First-principles data

r²SCAN run on YAl4GaN6 (C2) finished: theoretical band gap = 3.73 eV
PBE run on CaMnAsBi (I-4m2, tetragonal), Ni on the Mn site, 1 in every 10, with +3% equibiaxial strain parallel to (001) in the ordered crystal's frame (remark: doubtful: the moment doesn't fit the electron count, so bands are partly filled on this k-mesh) finished: net spin moment of the cell = 3.286 μB, largest spin moment on one atom = 3.524 μB
optB88-vdW run on Pb3SO6 (P21/m), sheet, 1 layer finished: electron affinity = 3.33 eV
PBE run on gamma-TiCu (P4/nmm), neutral Ti-on-Cu antisite, 32-atom cell, Ti-rich finished: defect formation energy = 1.03 eV
PBE+D3(BJ) run on NbWS₂Se₂ (P-6m2, hexagonal) (remark: doubtful) finished: density of states within about 0.4 eV of the Fermi level = 0.393 states/eV per atom
PBEsol run on YSc₂N₃ (Pmmm, orthorhombic), O on the N site (site 2 of 4), 1-in-12 replacement finished: lattice constant a = 3.253 Å, lattice constant b = 4.597 Å, lattice constant c = 9.790 Å, mean distance from the doped site to its 6 nearest neighbours = 2.357 Å, change in volume per atom = -0.338 %
PBEsol run on magnesium titanium trioxide, N on the O site in a sheet, 1-in-18 replacement (remark: doubtful) finished: ionization energy = 4.50 eV
MACE-MPA-0 (machine-learned potential) run on HfTi₂Nb₃N₆ (C2/m, monoclinic) finished: energy of formation = -1.40 eV/atom
r²SCAN run on Ta3Al5 (P4/mmm), neutral Ta vacancy (site 1 of 3), 32-atom cell, Ta-rich finished: defect formation energy = 2.25 eV
PBEsol run on CsNbWO₆ (Imma, orthorhombic), neutral vacancy on the O sublattice (next to 2 Nb), 36-atom simulation cell (remark: doubtful) finished: net spin moment of the cell = 1.996 μB
PET-OMat-S (machine-learned potential) run on MgTiCu₂ (P4/mmm, tetragonal) finished: elastic constant C44 = 53.91 GPa
PBE run on copper (Fm-3m, cubic), substitutional Zn, 1-in-27 replacement (remark: doubtful: the k-mesh, or the interpolation on it, may be too coarse) finished: density of states within about 0.4 eV of the Fermi level = 0.323 states/eV per atom